Simulation summary

Task: estimate the ωB97M-V//r2SCAN+rVV10 result for CH2(ads) on a-Al2O3, OH site density 7.2 /nm² (associative (non-dissociative) adsorption at 0.90 nm⁻²) (remark: not checked against measurements; one small patch, and a learned potential made the glass; the surface is metastable, as it has a lower form; at best metastable, as a reacted form is lower in r2SCAN+rVV10; a bond of the surface opens).
Answer: adsorption energy (negative if bound) -2.71 eV

Task: estimate the optB88-vdW//rev-vdW-DF2 result for MoO2Cl2 adsorbed on the Si-terminated (10-11) surface of hexagonal MoSi2 (remark: the same calculation in rev-vdW-DF2 missed its lab check).
Answer: adsorption energy (negative if bound) -3.32 eV and formation energy (against Mo(s), HCl(g), H2O(g) and H2(g)) -4.16 eV

Task: estimate the HSE06-D3//r2SCAN+rVV10 result for HexSH adsorbed on α-cristobalite SiO2(101) with 2.4 OSiMe3 and 2.4 OH per nm² (associative (non-dissociative) adsorption at 0.61 nm⁻²) (remark: not checked against measurements; one of several forms of this termination).
Answer: adsorption energy (negative if bound) -0.68 eV

Task: estimate the rev-vdW-DF2 result for Ti(OiPr)4 adsorbed on Ru(0001), with a quarter layer of O in hcp hollows (2×2) (associative (non-dissociative) adsorption at 0.57 nm⁻²) (remark: not checked against measurements).
Answer: adsorption energy (negative if bound) -2.08 eV

Q: What does rev-vdW-DF2//r2SCAN+rVV10 give for fluorinated m-HfO2(-111) (18.3 F/nm²) with adsorbed WCl5 (associative (non-dissociative) adsorption at 0.76 nm⁻²) (remark: not checked against measurements; the surface is metastable, as it has a lower form; a bond of the surface opens)?
A: The adsorption energy (negative if bound) is -1.02 eV.

Task: estimate the rev-vdW-DF2 result for adsorbed AlF on Mo(321) (remark: this method missed its lab check).
Answer: adsorption energy (negative if bound) -3.05 eV and formation energy (against Al(s), HF(g) and H2(g)) -3.00 eV

Task: estimate the optB88-vdW//rev-vdW-DF2 result for CO on Co/Si-terminated CoSi(100) with 9.4 preadsorbed SiCl per nm² (slab cell with a surface area of 1.17 nm²) (remark: the same calculation in rev-vdW-DF2 missed its lab check on clean surfaces; the layer rearranges into a higher form than its reference, and a lower one may exist).
Answer: adsorption energy (negative if bound) -0.37 eV and change in adsorption energy from the clean surface (positive if weaker) 1.68 eV

Task: estimate the ωB97M-V//r2SCAN+rVV10 result for BMe3 adsorbed on β-Si3N4(0001) with 6.0 NH2 and 6.0 NH per nm² (associative (non-dissociative) adsorption at 0.67 nm⁻²) (remark: not checked against measurements).
Answer: adsorption energy (negative if bound) -0.89 eV

Task: estimate the rev-vdW-DF2//r2SCAN+rVV10 result for SiH3(NMe2) adsorbed on Si(111), with one H on each top Si atom (associative (non-dissociative) adsorption at 0.87 nm⁻²) (remark: not checked against measurements).
Answer: adsorption energy (negative if bound) -0.32 eV

Task: estimate the r2SCAN+rVV10 result for SiMe3F adsorbed on bare Co(0001) (associative (non-dissociative) adsorption at 1.19 nm⁻²) (remark: this method missed its lab check; at best metastable, as a reacted form is lower in r2SCAN+rVV10).
Answer: adsorption energy (negative if bound) -0.54 eV